First-principles data

According to r2SCAN, tetragonal SrAgAlSn₂ (I4̄m2) has an imaginary part of the interband dielectric function at 0.5 eV of 37, an imaginary part of the interband dielectric function at 0.75 eV of 22, an imaginary part of the interband dielectric function at 1 eV of 16, an imaginary part of the interband dielectric function at 1.25 eV of 18, an imaginary part of the interband dielectric function at 1.5 eV of 25 and an imaginary part of the interband dielectric function at 2 eV of 26.

At the r2SCAN level, NiRhGaAl (Pmmm) shows an imaginary part of the interband dielectric function at 0.5 eV of 32, an imaginary part of the interband dielectric function at 0.75 eV of 21, an imaginary part of the interband dielectric function at 1 eV of 15, an imaginary part of the interband dielectric function at 1.25 eV of 12, an imaginary part of the interband dielectric function at 1.5 eV of 11 and an imaginary part of the interband dielectric function at 2 eV of 11.